First-principles data

crystal; case; theory; remark; result
reaction Ir(EtCp)(cod)* → Ir(cod)* + (EtCp)* on Si-terminated IrSi(011) (axes b < a < c); cod: 1,5-cyclooctadiene; rev-vdW-DF2; this method puts whole depositions too far uphill; reaction energy (each species adsorbed separately) -2.12 eV
the reaction Ru(PF3)4* → Ru(PF3)3* + PF3* on Ru(0001); -; optB88-vdW//rev-vdW-DF2; this method puts whole depositions too far uphill; reaction energy (each species adsorbed separately) -1.29 eV
reaction Al(N(CH3)3)* → Al* + N(CH3)3* on Rh(111) precovered with 11.9 AlF per nm²; 1.01 nm² of surface per periodic cell; rev-vdW-DF2; "this method puts whole depositions too far uphill; the layer rearranges into a higher form than its reference, and a lower one may exist; the search may have missed a lower arrangement of the layer"; reaction energy (each species adsorbed separately) 0.12 eV
β-Si3N4(0001) with 6.0 OH and 6.0 NH per nm²; reaction N-H* + Hf(NO3)4 → N-Hf(NO3)3* + HNO3, 1.50 nm² cell; ωB97M-V//r2SCAN+rVV10; "not checked against measurements; other bonds change too; the slab has a lower form"; "reaction energy (from the separated reactants to the adsorbed products) -0.17 eV; reaction energy (from the separated reactants to the separated products) 0.46 eV; desorption energy of the gaseous product 0.63 eV"
Al(CH3CH(CH2)CH3)2* + ScBr3* → Al(CH3CH(CH2)CH3)2Br* + ScBr2* on the Al/Sc-terminated Al3Sc(111) surface; -; optB88-vdW//rev-vdW-DF2; this method puts whole depositions too far uphill; reaction energy (each species adsorbed separately) 0.84 eV
surface reaction SiHI2_ads → SiI2_ads + H_ads on NiSi(010) terminated by both Ni and Si atoms (axis convention b < a < c); -; rev-vdW-DF2; "not checked against measurements; a bond is so stretched that an adsorbate may be little more than its pieces"; reaction energy (each species adsorbed separately) -0.76 eV
methylated amorphous SiO2 with 2.8 Si-CH3/nm² and 1.4 OH/nm² (model of SiOCH); reaction O-H* + Ru(acac)2(CO)2 → O-Ru(acac)(CO)2* + Hacac (Ru(acac)2(CO)2 = bis(acetylacetonato)dicarbonylruthenium), cell footprint 1.45 nm²; HSE06-D3(BJ)//r2SCAN+rVV10; "not checked against measurements; one patch of a glass that a learned potential made; the slab may have a lower form"; "reaction energy (from the separated reactants to the adsorbed products) -0.77 eV; reaction energy (from the separated reactants to the separated products) 0.91 eV; reaction energy (from the separated reactants to the separated products, with the surface annealed) 0.54 eV; desorption energy of the gaseous product 1.68 eV"
the reaction CHCO* → CH* + CO* on Mo(321); -; optB88-vdW//rev-vdW-DF2; not checked against measurements; reaction energy (each species adsorbed separately) -0.02 eV